First-principles data

- nitrided GeO2 film on the Ge(001) substrate, mean line of the regular Ge atoms inside the Ge in a stack: PBEsol ΔSCF on HSE06 geometries (remark: one small model of the interface) difference of the Ge 2p binding energy from that of gaseous GeH4 (the solid's counted from the valence band maximum of Ge, and the gas's from the vacuum level) -7.23 eV